Simulation summary

According to r2SCAN+rVV10, centrosymmetric orthorhombic (Pbcn) Hf₀.₇₅Zr₀.₂₅O₂ with La dopants on 6.25% of the metal sites and dopant-compensating vacancies on 1.56% of the O sites (fully relaxed, single Hf₂₃Zr₇La₂O₆₃ SQS) (remark: not checked against measurements) has a shortest lattice parameter of the pseudocubic cell of 4.999 Å, a pseudocubic lattice parameter b_pc, with a_pc ≤ b_pc ≤ c_pc of 5.210 Å and a length of the longest pseudocubic cell edge of 5.627 Å.